Computed values

At the rev-vdW-DF2 level, triclinic SrAgIBr$_{5}$ (P1) (remark: doubtful: it includes the strain energy of another functional's geometry) shows an energy of mixing from SrAgBr6 and SrAgI6 in the P-1 structure of 25.11 meV/atom.